{"compound": "Dy2 Mo1 O6", "space_group": "P2/c", "method": "r2SCAN", "G-modulus [GPa]": 74.6, "tensile modulus [GPa]": 194}
{"compound": "GaO", "space_group": "Pnnm", "method": "r2SCAN", "G-modulus [GPa]": 36, "tensile modulus [GPa]": 74}
{"compound": "RbMnHfF7", "space_group": "Cmcm", "method": "r²SCAN+U", "volume [Å3/atom]": 15.1}
{"compound": "O2 S2 Sb4 Se1 Te1", "space_group": "Cm", "method": "HSE06+D3", "calculated smallest valence-to-conduction band separation at the same k-point [eV]": 1.24, "calculated electronic band gap Eg with SOC included [eV]": 1.08, "crystal density [g/cm^3]": 5.82, "E_compound − E_competing phases [meV/atom]": 39}
{"compound": "Ca1 Ga2 O4", "space_group": "Fd-3m", "method": "r2SCAN", "enthalpy of formation [eV atom⁻¹]": -2.37}
{"compound": "Cd1 Mg5 S6", "space_group": "C2/m", "method": "r2SCAN", "lattice contribution to the thermal conductivity at room temperature, maximized over direction (Boltzmann equation, r2SCAN functional) [W/(m·K)]": 4.84}
{"compound": "RaMnO3", "space_group": "P63/mmc", "method": "r2SCAN", "magnetic moment [μ_B/atom]": 0.00}
{"compound": "Ta2Mn3Si", "space_group": "P63/mmc", "method": "r2SCAN", "crystal density [g/cm^3]": 11.39, "E_compound − E_competing phases [meV/atom]": -16, "cohesive energy of the solid [eV atom⁻¹]": 5.39, "DOS at the Fermi level [per eV per atom]": 0.74}
{"compound": "Cu1 Ga1 Sb2", "space_group": "Pca21", "method": "r²SCAN+rVV10", "magnetic moment [μ_B/atom]": 0.00}
{"compound": "N1 Tc1 V1", "space_group": "P4/nmm", "method": "r2SCAN", "site magnetic moment (max.) [Bohr magnetons]": 0.66, "magnetisation μ0M [T]": 0.00, "modulus of the electron spin polarization P(EF) [%]": 0.00, "energy advantage of parallel spin alignment over the best alternative arrangement [meV per magnetic atom]": -14}
{"compound": "(010) B1 F7 S1 surface", "space_group": "Cmc21", "method": "r²SCAN+rVV10", "surface energy per unit area [J/m^2]": 0.18}
{"compound": "Mo1 Zn2", "space_group": "P63/mmc", "method": "PBEsol", "magnetic moment [μ_B/atom]": 0.00}
{"compound": "Li2 Nb1 O4 Ta1", "space_group": "Pmma", "method": "r2SCAN", "enthalpy of formation [eV atom⁻¹]": -2.60}
{"compound": "KSrCu2Sb2", "space_group": "P-3m1", "system": "(10-13) surface", "method": "r²SCAN+rVV10", "E_vac − EF [eV]": 3.64}
{"compound": "As2 Ge1 S1", "space_group": "Pmn21", "method": "r²SCAN+rVV10", "magnetic moment [μ_B/atom]": 0.00}
{"compound": "(01-12) hR24-WB3 surface", "method": "r2SCAN", "E_vac − EF [eV]": 5.40}
{"compound": "F10 Hf2 O2 Sr2", "space_group": "C2/m", "method": "the Bethe-Salpeter equation for an X-ray absorption spectrum (on r²SCAN's bands)", "O K-edge XANES first-peak cross section (BSE) [Mb]": 5.76}
{"compound": "(-321) Bi6 O12 Th1 surface", "space_group": "P1", "method": "r2SCAN", "surface energy per unit area [J/m^2]": 0.50}
{"compound": "LuMo5ReSe2S6", "space_group": "P1", "method": "HSE06", "calculated smallest valence-to-conduction band separation at the same k-point [eV]": 1.79}
{"compound": "Ca3As2O6", "space_group": "P-1", "system": "(1-10) surface", "method": "r2SCAN", "surface energy per unit area [J/m^2]": 0.51}
{"compound": "Cu4Ga3AlSe8", "space_group": "P-4", "method": "r2SCAN", "enthalpy of formation [eV atom⁻¹]": -0.62}
{"compound": "Ag2 Au2 Se4 Si1", "space_group": "C2", "method": "HSE06", "calculated energy band gap [eV]": 0.91}
{"compound": "In1 S3 Th4", "space_group": "Pm-3m", "method": "r2SCAN", "G-modulus [GPa]": 38, "tensile modulus [GPa]": 102}
{"compound": "As2 Mg1 O6", "space_group": "P-31m", "method": "r2SCAN", "clamped-ion permittivity ε∞ computed with the r2SCAN functional": 3.45}